ωB97M-V//ωB97X-D3(BJ) predicts that the breakup of free ReO2(OH)⁺ into the OH⁺ fragment ion and its neutral partner ReO2 (remark: not checked against measurements) has a dissociation energy at 0 K of 8.64 eV.
r²SCAN+rVV10 predicts that O vacancy in the vicinity of the a-InGaZn4O7/a-HfO2 interface (0.9 Å into the amorphous InGaZn4O7 from interface 2, total charge 0, reaction: the O vacancy + H2 → 2 H on its cations) (remark: one path at one site in one model; more than one step, with one saddle converged; not checked against measurements) has an energy of the transition state relative to the neutral site alone and H2 in the gas of 0.91 eV.
transition-state theory on r²SCAN+rVV10 gives the reaction MoO2Cl2 → MoO2Cl* + Cl* at a full inhibitor layer of butanethiol (bound by BuSH + OH* → C4H9S* + H2O; 3.3 per nm²), less one molecule per cell, on amorphous HfO2 with 6.7 OH per nm² (1.19 nm² cell, gas at 10 Pa) (remark: not checked against measurements; from a constrained structure, not a true saddle; in the adsorbed product the ligand only bridges to the surface; one patch of a glass that a learned potential made; the product can fall back, so it assumes a further step that takes 1 s; with estimated vibrations) a log10 of the net rate per site in s⁻¹, ignoring competing reactions (250 °C) of -1.9, a log10 of the net rate per site in s⁻¹, ignoring competing reactions (400 °C) of -4.5 and a log10 of the net rate per site in s⁻¹, ignoring competing reactions (550 °C) of -6.2.
r²SCAN predicts that Al_In + H near the interface of amorphous Al2O3 on amorphous In3GaZn2O8 (6.6 Å into the a-In3GaZn2O8 from interface 1) (remark: one site in one model; not checked against measurements) has a passivation reaction energy (negative if exothermic) exchanging atoms with H2 molecules (Fermi level at mid-gap of amorphous In3GaZn2O8) of -1.79 eV.